DFT results

compound, symmetry, case, theory, remark, substitution energy [eV]
CaGeTe2, "R-3m, rhombohedral", "As incorporated on the Te sublattice, substituted fraction x = 1/14", AM05, doubtful: it includes the strain energy of another functional's geometry, 1.31
HfTiSb, "P4/nmm, tetragonal", "Bi incorporated on the Sb sublattice, substituted fraction x = 1/8", r²SCAN+SOC, -, 1.29
In5GaSe4S2, "P3m1, trigonal", "Cl incorporated on the S sublattice (site 2 of 2), substituted fraction x = 1/6", rVV10, -, 0.52
W3MoGe2Si6, "C2/m, monoclinic", "Al incorporated on the Si sublattice (next to 3 Mo, 5 Si and 2 W), substituted fraction x = 1/18", r2SCAN meta-GGA, -, -0.06
Cd4Zn4S7Se, "P3m1, trigonal", "In incorporated on the Zn sublattice (site 3 of 4), substituted fraction x = 1/12", r2SCAN meta-GGA, -, 1.34
ScRhPtSn, I-4m2, "Ag substituting for Rh, 1 in 8", DFT (PBEsol), -, 1.36
TlSe-type InGaSe2, -, "Cd incorporated on the Ga sublattice, substituted fraction x = 1/8", r²SCAN+SOC, doubtful: it includes the strain energy of another functional's geometry, 0.80
Sn5Ge8Si, "Cm, monoclinic", "In incorporated on the Sn sublattice (site 2 of 5), substituted fraction x = 1/15", r2SCAN meta-GGA, -, 0.24
Ga3Al2P3Sb2, "Cm, monoclinic", "As incorporated on the P sublattice (site 2 of 2), substituted fraction x = 1/9", PBEsol+D3(BJ), doubtful: it includes the strain energy of another functional's geometry, 0.12
Hf2Ta3Ge4, "P21/c, monoclinic", "Zn incorporated on the Ge sublattice (next to 1 Ge, 4 Hf and 4 Ta), substituted fraction x = 1/16", PET-OMat-S (machine-learned potential), -, 0.58
TaNb2WP4, Pmm2, "Ti substituting for Nb (site 2 of 2), 1 in 8", HSE06 hybrid DFT, -, -0.31
NbPtS4, "P-3m1, trigonal", "Sb incorporated on the S sublattice (next to 3 Nb), substituted fraction x = 1/16", DFT-LDA, doubtful: it includes the strain energy of another functional's geometry, 1.82